When c-CH₂CH₂CH₂CH₂CHCH adsorbed on TiSi(210) with Si termination (cell axes b < c < a) is calculated with RPBE//rev-vdW-DF2 (remark: the same calculation in rev-vdW-DF2 missed its lab check), the adsorption energy (negative values indicate binding) is 0.08 eV and the formation energy referenced to gas-phase CH₄ and H₂ is 6.10 eV. We ran RPBE-D3//r2SCAN+rVV10 on Si₂H₆ adsorbed on Cl-terminated Ge(100)-(2×1) with one Cl per dimer atom (associative (non-dissociative) adsorption at 0.78 nm⁻²) (remark: not checked against measurements; at best metastable, as a reacted form is lower in r2SCAN+rVV10) and found that its E_ads (negative for stable adsorption) is -0.21 eV. When HCl adsorbed on α-cristobalite SiO2(101) with 4.9 single silanols per nm² (coverage 0.61 per nm², intact) is calculated with HSE06-D3//r2SCAN+rVV10 (remark: the same calculation in r2SCAN+rVV10 missed its lab check), the E_ads (negative for stable adsorption) is -0.45 eV. We ran RPBE-D3//r2SCAN+rVV10 on HCl adsorbed on amorphous HfO₂ (F: 6.7 nm⁻²) (associative (non-dissociative) adsorption at 0.84 nm⁻²) (remark: not checked against measurements; one small patch, and a learned potential made the glass; the surface is metastable, as it has a lower form; at best metastable, as a reacted form is lower in r2SCAN+rVV10) and found that its E_ads (negative for stable adsorption) is -0.38 eV. We ran RPBE//rev-vdW-DF2 on CH₃N(CH₃)CH₂C(CH₃)O adsorbed on the (010) surface of NiSi with mixed Ni/Si termination (lattice parameters b < a < c) (remark: the same calculation in rev-vdW-DF2 missed its lab check) and found that its adsorption energy (negative values indicate binding) is -1.17 eV and its E_form using CH₄, H₂O, NH₃ and H₂ gases as references is 5.20 eV. We ran r2SCAN+rVV10//rev-vdW-DF2 on Ru(C2H5)Cp(CO)2 adsorbed on Ru(0001) precovered with 5.0 C2H5 per nm² (lateral cell area: 1.59 nm²) (remark: the same calculation in rev-vdW-DF2 missed its lab check on clean surfaces; the layer rearranges into a higher form than its reference, and a lower one may exist; the search may have missed a lower arrangement of the layer) and found that its adsorption energy (negative values indicate binding) is -1.61 eV. When ZrCl₄ on dimer-reconstructed diamond(100) (2×1) with a single H on each dimer atom (associative (non-dissociative) adsorption at 0.99 nm⁻²) is calculated with rev-vdW-DF2//r2SCAN+rVV10 (remark: not checked against measurements), the E_ads (negative for stable adsorption) is -0.33 eV. We ran ωB97M-V//r2SCAN+rVV10 on SiCl₄ on As-dimer-terminated GaAs(100)-(2×2) with an H coverage of one per dimer (associative (non-dissociative) adsorption at 0.78 nm⁻²) (remark: not checked against measurements) and found that its E_ads (negative for stable adsorption) is -0.52 eV. When Mo(C₆H₆)₂ adsorbed on the clean β-Mo₂N(001) surface (associative (non-dissociative) adsorption at 0.69 nm⁻²) is calculated with rev-vdW-DF2 (remark: the same calculation in r2SCAN+rVV10 missed its lab check; partly dissociated, with a bond stretched by over 18%; the surface is metastable, as it has a lower form), the E_ads (negative for stable adsorption) is -3.58 eV. When CoH(PF₃)₄ adsorbed on the (111) facet of CoSi₂ with Si as the terminating layer is calculated with optB88-vdW//rev-vdW-DF2 (remark: the same calculation in rev-vdW-DF2 missed its lab check), the adsorption energy (negative values indicate binding) is -0.75 eV and the ΔE_form (ref. Co(s), HF(g), PH₃(g), H₂(g)) is -8.95 eV. We ran r2SCAN+rVV10 on TiF₄ on the hydroxylated (001) facet of anatase-phase TiO₂ carrying 4.7 terminal OH groups per nm² (associative (non-dissociative) adsorption at 0.78 nm⁻²) (remark: not checked against measurements; partly dissociated, with a bond stretched by over 18%; the real surface's reconstruction is left out) and found that its E_ads (negative for stable adsorption) is -1.60 eV. When Pt(MeCp)Me3 adsorbed on bare Mo(110) (coverage 0.89 per nm², intact) is calculated with r2SCAN+rVV10 (remark: this method missed its lab check; partly dissociated, with a bond stretched by over 18%), the E_ads (negative for stable adsorption) is -4.03 eV. We ran RPBE-D3//r2SCAN+rVV10 on Cl₂(ads) on surface-fluorinated wurtzite-structure ZnO(101̄0) with 11.9 F per 100 Å² (associative (non-dissociative) adsorption at 0.75 nm⁻²) (remark: not checked against measurements; the surface is metastable, as it has a lower form) and found that its E_ads (negative for stable adsorption) is -0.15 eV. We ran r2SCAN+rVV10 on SrCp2 adsorbed on hydroxylated α-Al2O3(0001), with 15.3 bridging OH per nm² (coverage 0.73 per nm², intact) (remark: not checked against measurements) and found that its E_ads (negative for stable adsorption) is -1.79 eV. When C₆H₆ adsorbed on the (110) facet of Mo₃Si with Si as the terminating layer is calculated with rev-vdW-DF2 (remark: this method missed its lab check), the adsorption energy (negative values indicate binding) is -0.53 eV and the formation energy referenced to gas-phase CH₄ and H₂ is 5.83 eV. When CH₃OH on F/Ir(111) at an F precoverage of 3.9 atoms/nm² (lateral cell area: 1.03 nm²) is calculated with optB88-vdW//rev-vdW-DF2 (remark: the same calculation in rev-vdW-DF2 missed its lab check on clean surfaces), the adsorption energy (negative values indicate binding) is -1.58 eV and the change in adsorption energy relative to the clean surface (positive = weaker binding) is -0.86 eV. When adsorbed CH₃CHCH₂ on Ni(111) is calculated with RPBE//rev-vdW-DF2 (remark: the same calculation in rev-vdW-DF2 missed its lab check), the adsorption energy (negative values indicate binding) is -0.05 eV and the formation energy referenced to gas-phase CH₄ and H₂ is 2.99 eV. When InCl3 adsorbed on a free monolayer of MoS2 (coverage 0.72 per nm², intact) is calculated with HSE06-D3//r2SCAN+rVV10 (remark: not checked against measurements; counts from the monomer, though the vapour can be largely dimers), the E_ads (negative for stable adsorption) is -1.11 eV. We ran RPBE//rev-vdW-DF2 on PF₃/δ-Ni₂Si(100) (Ni-terminated, axes b < a < c) (remark: the same calculation in rev-vdW-DF2 missed its lab check) and found that its adsorption energy (negative values indicate binding) is -1.16 eV and its E_f [HF(g)/PH₃(g)/H₂(g) reference] is -2.18 eV. We ran HSE06-D3//r2SCAN+rVV10 on HfCl4 adsorbed on AlN(10-10), with one F on each top Al and one H on each top N (coverage 1.08 per nm², intact) (remark: not checked against measurements) and found that its E_ads (negative for stable adsorption) is -1.49 eV. When TiF₄/C54-TiSi₂(001), clean surface (associative (non-dissociative) adsorption at 0.64 nm⁻²) is calculated with optB88-vdW (remark: not checked against measurements; the thin slab distorts; the surface is metastable, as it has a lower form), the E_ads (negative for stable adsorption) is -2.59 eV. We ran r2SCAN+rVV10 on HfCp2Cl2 adsorbed on Si(100)-(2×1), with one Cl on each dimer atom (associative (non-dissociative) adsorption at 0.85 nm⁻²) (remark: not checked against measurements) and found that its E_ads (negative for stable adsorption) is -0.56 eV. When AlFI2 adsorbed on Al-terminated Al3Ti(110) is calculated with RPBE//rev-vdW-DF2 (remark: the same calculation in rev-vdW-DF2 missed its lab check), the adsorption energy (negative values indicate binding) is -1.49 eV and the ΔE_form (ref. Al(s), HF(g), HI(g), H₂(g)) is -4.44 eV. When CO on Co/Si-terminated CoSi(100) in the presence of preadsorbed SiCl (8.5 × 10¹⁴ cm⁻²) (lateral cell area: 1.17 nm²) is calculated with rev-vdW-DF2 (remark: this method missed its lab check on clean surfaces; the layer rearranges into a higher form than its reference, and a lower one may exist; the search may have missed a lower arrangement of the layer), the adsorption energy (negative values indicate binding) is -1.33 eV and the change in adsorption energy relative to the clean surface (positive = weaker binding) is 0.76 eV. We ran rev-vdW-DF2 on H₂O on θ-TaN(0001) with a full NH layer in place of the next N layer (associative (non-dissociative) adsorption at 1.12 nm⁻²) (remark: not checked against measurements; an idealized termination) and found that its E_ads (negative for stable adsorption) is -0.24 eV. We ran ωB97M-V//r2SCAN+rVV10 on SiH(NMe2)3 adsorbed on amorphous InGaZnO4 with 6.9 OH per nm² (associative (non-dissociative) adsorption at 0.86 nm⁻²) (remark: not checked against measurements; one small patch, and a learned potential made the glass; the surface is metastable, as it has a lower form; at best metastable, as a reacted form is lower in r2SCAN+rVV10) and found that its E_ads (negative for stable adsorption) is -1.23 eV. We ran vdW-DF2 on MeNH2 adsorbed on TiN(111), with a full layer of NH in the places of the next N (associative (non-dissociative) adsorption at 1.08 nm⁻²) (remark: not checked against measurements; an idealized termination) and found that its E_ads (negative for stable adsorption) is -0.27 eV. We ran vdW-DF2 on Al(CH3)3 on a clean RuO₂(110) slab (associative (non-dissociative) adsorption at 0.85 nm⁻²) (remark: the same calculation in r2SCAN+rVV10 missed its lab check; counts from the monomer, though the vapour can be largely dimers; at best metastable, as a reacted form is lower in r2SCAN+rVV10) and found that its E_ads (negative for stable adsorption) is -1.60 eV. When HiPr-amd adsorbed on Al-terminated θ-CuAl2(001) (HiPr-amd: N,N'-diisopropylacetamidine) is calculated with r2SCAN+rVV10//rev-vdW-DF2 (remark: the same calculation in rev-vdW-DF2 missed its lab check), the adsorption energy (negative values indicate binding) is -2.01 eV and the E_f [CH₄(g)/NH₃(g)/H₂(g) reference] is 5.59 eV. When atomic O adsorbed on hydroxylated β-Ga2O3(010), with 5.8 terminal OH and 5.8 bridging OH per nm² (adsorbate loading of 0.73 per nm²) is calculated with RPBE-D3//r2SCAN+rVV10 (remark: not checked against measurements; at best metastable, as a reacted form is lower in r2SCAN+rVV10; a bond of the surface opens), the E_ads (negative for stable adsorption) is -1.69 eV and the adsorption energy with respect to 1/2 O₂(g) is 1.21 eV. We ran RPBE//rev-vdW-DF2 on adsorbed CO on Rh(111) with preadsorbed CHC at 4.0 per nm² (lateral cell area: 1.01 nm²) (remark: the same calculation in rev-vdW-DF2 missed its lab check on clean surfaces; the surface itself rearranges) and found that its adsorption energy (negative values indicate binding) is -1.68 eV and its change in adsorption energy relative to the clean surface (positive = weaker binding) is -0.09 eV. We ran r2SCAN+rVV10 on PH3 adsorbed on bare MgO(100) (coverage 0.71 per nm², intact) (remark: not checked against measurements) and found that its E_ads (negative for stable adsorption) is -0.34 eV.